{"compound": "Sm18Si4As17 (0001)", "space_group": "R-3m", "method": "PET-MAD", "machine learning force field (MLFF) energy of nondissociative H2O adsorption at MLFF-relaxed geometries [eV]": -0.24}